First-principles data

formula, system, method, remark, carrier density in layer 1 from the bottom normalized to the total of 1×10¹³ electrons/cm², carrier density in layer 2 from the bottom normalized to the total of 1×10¹³ electrons/cm², carrier density in layer 3 from the bottom normalized to the total of 1×10¹³ electrons/cm², carrier density in layer 1 from the bottom normalized to the total of 3×10¹³ electrons/cm², carrier density in layer 2 from the bottom normalized to the total of 3×10¹³ electrons/cm², carrier density in layer 3 from the bottom normalized to the total of 3×10¹³ electrons/cm²
a 3-layer stack of WS2 in AbA CaC AbA stacking, "sites lettered from the bottom, anions in capitals, doped by two symmetric gates, carriers at 300 K, atoms held fixed", r2SCAN+rVV10, not checked against measurements, 0.26, 0.48, 0.26, 0.32, 0.35, 0.32
a 3-layer stack of MoSe2 in AbA CaC AbA stacking, "sites lettered from the bottom, anions in capitals, doped by two symmetric gates, carriers at 300 K, atoms held fixed", r2SCAN+rVV10, not checked against measurements, 0.24, 0.51, 0.24, 0.29, 0.42, 0.29